Computed values

When Y2SrS4 in No. 63 is calculated with r²SCAN+rVV10, the pressure coefficient of the band gap dE_g/dP is -45.3 meV/GPa, the computed volume deformation potential of the band gap a_V is 3.14 eV and the bulk modulus −V(∂P/∂V) is 69.2 GPa.
We ran r²SCAN+rVV10 on HfTeSe4 in No. 12 and found that its pressure coefficient of the band gap dE_g/dP is -71.4 meV/GPa, its computed volume deformation potential of the band gap a_V is 1.83 eV, its computed direct-gap volume deformation potential a_V is 1.83 eV and its bulk modulus −V(∂P/∂V) is 25.7 GPa.